Crystal & Case & Functional & Remark & ¹⁷O QCC (C_Q) [MHz] & EFG asymmetry parameter η \\
\hline
amorphous InGaZnO4 & O atom (bonded to 1 In, 1 Ga and 1 Zn at 1.84 to 2.13 Å) (the higher in coupling of 2 such), defect-free, quenched sample 5 & r2SCAN meta-GGA & such values missed their lab check; a learned potential made the glass & 3.95 & 0.55 \\